- isolated slab of 10 cation layers cleaved from bulk α-Ga2O3 (corundum, R-3c) along the (10-10) plane, 3 adsorbed HF per face per 67 Å² surface unit cell, indices based on a 5.0 × 5.0 × 13.4 Å unit cell: LDA on r²SCAN+rVV10 geometries (remark: not checked against measurements; sensitive to the arrangement of H) absolute value of the vacuum-level discontinuity across the film 0.00 eV
- Al(N(CH3)2)2Cl adsorbed on Al/Cu-terminated θ-CuAl2(101): rev-vdW-DF2 closest Al(ads)–Cu(surf) contact 2.39 Å, shortest Al_ads–Al_surf distance 2.84 Å, closest N(ads)–Al(surf) contact 1.99 Å, length of the longest Al-N bond within the adsorbed species 2.00 Å, length of the longest C-N bond within the adsorbed species 1.49 Å, Al-Cl bond length of the adsorbed species 2.15 Å
- ScAl7N8 [Cm, monoclinic], Pt atom occupying a Sc lattice site, ordered alloy: DD-RSH-CAM (remark: the carriers may be the host's own; a charge may not be stable; a further charge may be stable) q_max (stable charge states) 3 e
- Mo(110) with half a monolayer of O adsorbed at three-fold hollows in a (2×1) pattern, surface Mo atom (bonded to O and 10 Mo, and to O of the adsorbate; 1.1 Å below the adsorbate-free surface's top heavy atom) beside reacted BuPO3H2 (split into C4H10O3P (on Mo) and H (on O)), at a coverage of 0.55/nm²: RPBE ΔSCF on r²SCAN+rVV10 geometries (remark: its lab check passed, but had no case like this; other products may be lower) binding energy of the Mo 3d5/2 photoemission line (zero at the Fermi level, calibrated using one measured line) 228.19 eV, ΔBE(Mo 3d5/2) vs. the substrate peak 0.29 eV
- CF2 adsorbed on the bare a-HfO2 surface (a = amorphous), coverage 0.84 per nm², reacted: split into CF (on Hf and O) and F (on Hf), 1 C-F bond opened: RPBE-D3//r²SCAN+rVV10 (remark: not checked against measurements; one small patch, and a learned potential made the glass; other products may be lower) E_ads for reactive adsorption from the gas phase (negative if exothermic) -3.33 eV
- bare β-Si3N4(0001), O atom (in C5MoO5; bonded to C; one of 3 alike) of reacted Mo(CO)6 (split into C5MoO5 (on N and Si) and CO (on N and Si)), coverage 0.67 per nm²: r²SCAN ΔSCF on r²SCAN+rVV10 geometries (remark: its lab check passed, but had no case like this; the surface is metastable, as it has a lower form; other products may be lower) BE(O 1s) relative to E_vac of the surface prior to adsorption (single-line experimental calibration) 538.29 eV
- amorphous indium gallium oxide with an atomic In:Ga ratio of 1:5, O atom (neighbours Ga at 1.83 Å (which has 4 O), Ga at 1.89 Å (4 O), In at 2.18 Å (4 O); 3.29 Å from the defect) at interstitial H (charge -1; as H on metal; nearest metals In at 1.8 Å, Ga at 2.5 Å, Ga at 2.7 Å, Ga at 2.9 Å and Ga at 3.0 Å): LAK on r²SCAN geometries (remark: such values missed their lab check; a learned potential made the glass; usually not the lowest form at this charge) ¹⁷O quadrupole coupling constant (C_Q) 4.46 MHz, ηQ 0.80
- amorphous indium zinc oxide with an atomic In:Zn ratio of 1:3, Zn atom (bonded to 4 O; 2.87 Å from the defect) at an O vacancy (charge +2; the missing O was bonded to 1 In and 3 Zn; nearest metals Zn at 2.4 Å, In at 2.4 Å, Zn at 2.5 Å, Zn at 2.7 Å and Zn at 2.9 Å): r2SCAN meta-GGA (remark: not checked against measurements; a learned potential made the glass; without the cell's charged background, about 0.2 eV higher per unit of positive charge; with the core hole its sign may differ) Zn 1s XPS binding energy shift (initial-state approximation) referenced to the mean of all Zn sites in the defect-free film 0.63 eV, Zn 1s binding energy shift in the initial-state approximation, relative to the same atom without the defect 0.23 eV